| Formula | Symmetry | System | Functional | Remark | Result |
|---|---|---|---|---|---|
| hexagonal CoIn6Bi2 | P-62m | (10-10) face, slab thickness = 13.8 Å | hybrid DFT (HSE06) | - | density of states within about 0.2 eV of the Fermi level 0.388 states/eV per atom |
| MgRh2Ni | I-4m2 | - | DFT (PBEsol) | - | density of states within about 0.2 eV of the Fermi level 1.110 states/eV per atom; mean Fermi velocity 1.997 10⁵ m/s; shear modulus (Hill average) 80.76 GPa; Young's modulus (Hill average) 211.7 GPa; elastic constant C11 244.2 GPa; elastic constant C12 159.0 GPa |
| ZrNb2Mo2 | - | (001) slab, with a thickness of about 9 Å, orientation given in the ordered crystal's own axes | DFT (PBEsol) | - | density of states within about 0.2 eV of the Fermi level 1.148 states/eV per atom |
| tetragonal Sr2Pt2Pd2P3 | I-4m2 | (100) face, slab thickness = 8.3 Å | SOGGA | - | density of states within about 0.2 eV of the Fermi level 0.467 states/eV per atom |
| V7Sn | I4/mmm | - | DFT (PBEsol) | - | density of states within about 0.2 eV of the Fermi level 1.304 states/eV per atom; shear modulus (Hill average) 57.67 GPa; Young's modulus (Hill average) 156.7 GPa; elastic constant C11 258.8 GPa; elastic constant C12 142.9 GPa; elastic constant C13 146.8 GPa |
| tetragonal NbRhAu | I4mm | (110) face, slab thickness = 11.9 Å | hybrid DFT (HSE06) | - | density of states within about 0.2 eV of the Fermi level 0.467 states/eV per atom |
| rhombohedral Y4Zn3Al | R-3m | - | hybrid DFT (HSE06) | - | density of states within about 0.2 eV of the Fermi level 0.606 states/eV per atom |
| orthorhombic TaW5Mo6 | Immm | (001) face, slab thickness = 20.1 Å | r2SCAN+SOC | doubtful | density of states within about 0.2 eV of the Fermi level 0.550 states/eV per atom |
| V8Mo | I4/mmm | (100) surface, 4.5 Å film | DFT (r2SCAN) | - | density of states within about 0.2 eV of the Fermi level 0.888 states/eV per atom |
| Sc2SbS | Pnma | (001) surface, 13.1 Å film | vdW-DF-cx | - | density of states within about 0.2 eV of the Fermi level 0.785 states/eV per atom |
| orthorhombic manganese | Cmcm | (010) face, slab thickness = 13.7 Å | optB88-vdW | - | density of states within about 0.2 eV of the Fermi level 1.393 states/eV per atom |
| trigonal BaRuV2O8 | P-3m1 | (10-10) face, slab thickness = 14.3 Å | hybrid DFT (HSE06) | - | density of states within about 0.2 eV of the Fermi level 0.175 states/eV per atom; spin polarisation near the Fermi level 75.64 %; largest spin moment on one atom 1.477 μB |
| tetragonal SrCa2Pd2 | P4/mbm | - | DFT (r2SCAN) | doubtful | density of states within about 0.2 eV of the Fermi level 0.292 states/eV per atom |
| CaAu2Al | R-3m | (11-20) surface, 8.9 Å film | DFT (PBEsol) | doubtful | density of states within about 0.2 eV of the Fermi level 0.605 states/eV per atom |
| rhombohedral RuIr3 | R-3m | (11-20) face, slab thickness = 5.4 Å | TM | - | density of states within about 0.2 eV of the Fermi level 1.353 states/eV per atom |
| tetragonal SrNi4Sn2 | I4/mcm | (101) face, slab thickness = 10.9 Å | hybrid DFT (HSE06) | - | density of states within about 0.2 eV of the Fermi level 0.447 states/eV per atom |
| orthorhombic Zr2VN3 | Immm | (010) face, slab thickness = 8.9 Å | DFT (r2SCAN) | - | density of states within about 0.2 eV of the Fermi level 0.364 states/eV per atom; spin polarisation near the Fermi level 6.49 %; largest spin moment on one atom 1.945 μB |
| Heusler HoAu2In | - | - | DFT (r2SCAN) | doubtful: the cell isn't fully relaxed | density of states within about 0.2 eV of the Fermi level 0.979 states/eV per atom; mean Fermi velocity 4.016 10⁵ m/s; spin polarisation near the Fermi level -58.02 %; largest spin moment on one atom 3.901 μB |
| VCoAs | Pnma | (001) surface, 3.4 Å film | DFT (PBEsol) | - | density of states within about 0.2 eV of the Fermi level 1.244 states/eV per atom; spin polarisation near the Fermi level -13.18 %; largest spin moment on one atom 0.112 μB |
| trigonal CdBiSb | P3m1 | (11-20) face, slab thickness = 6.4 Å | DFT (PBEsol) | - | density of states within about 0.2 eV of the Fermi level 0.228 states/eV per atom |
| cubic Mn2CoSn | F-43m | (110) face, slab thickness = 6.3 Å | DFT (r2SCAN) | - | density of states within about 0.2 eV of the Fermi level 0.562 states/eV per atom; largest spin moment on one atom 3.889 μB |
| monoclinic La2Ni | C2/m | (110) face, slab thickness = 10.5 Å | BLYP | - | density of states within about 0.2 eV of the Fermi level 1.285 states/eV per atom |
| orthorhombic Ta2Al3 | Fdd2 | (100) face, slab thickness = 4.6 Å | DFT (PBEsol) | - | density of states within about 0.2 eV of the Fermi level 0.681 states/eV per atom |
| tetragonal Ta3WRu2 | P4/mmm | (101) face, slab thickness = 6.0 Å | HISS | - | density of states within about 0.2 eV of the Fermi level 0.871 states/eV per atom |
| MgTi5 | P-6m2 | (11-20) surface, 7.3 Å film | DFT (r2SCAN) | - | density of states within about 0.2 eV of the Fermi level 1.091 states/eV per atom |
| monoclinic TaMo | C2/m | (010) face, slab thickness = 6.8 Å | DFT (r2SCAN) | - | density of states within about 0.2 eV of the Fermi level 0.970 states/eV per atom |
| Ca2Pd2Ge | C2/c | (100) surface, 9.4 Å film | rev-vdW-DF2 | - | density of states within about 0.2 eV of the Fermi level 0.482 states/eV per atom |
| hexagonal Zr4InGeN2 | P-6m2 | (11-20) face, slab thickness = 6.5 Å | DFT (r2SCAN) | - | density of states within about 0.2 eV of the Fermi level 0.521 states/eV per atom |
| monoclinic TaV2N | C2/m | - | DFT (r2SCAN) | - | density of states within about 0.2 eV of the Fermi level 0.507 states/eV per atom; mean Fermi velocity 3.477 10⁵ m/s |
| trigonal Pt2Al3 | P-3m1 | (11-20) face, slab thickness = 6.3 Å | hybrid DFT (HSE06) | doubtful | density of states within about 0.2 eV of the Fermi level 0.211 states/eV per atom |
| orthorhombic Pd3Ag4 | Immm | (100) face, slab thickness = 5.6 Å | WC | doubtful | density of states within about 0.2 eV of the Fermi level 0.613 states/eV per atom |
| TiNiSi2 | - | (100) slab, with a thickness of about 11 Å, orientation given in the ordered crystal's own axes | DFT (r2SCAN) | - | density of states within about 0.2 eV of the Fermi level 0.704 states/eV per atom |